Within r2SCAN+rVV10, initially bare Ir(100), after adsorbing 6.8 O per nm² (1.18 nm² cell) (remark: this method missed its lab check on level shifts) is found to have a φ of 6.42 eV and a change in work function from the unmodified surface of 0.68 eV.
Within binary-encounter-Bethe (BEB) theory on G0W0 levels//ωB97X-D3(BJ), gaseous Si(SiMe3)Cl2 (name: dichloro(trimethylsilyl)silicon) (remark: this method missed its lab check) is found to have a total electron-impact ionization cross section at the peak of 23.5 Å².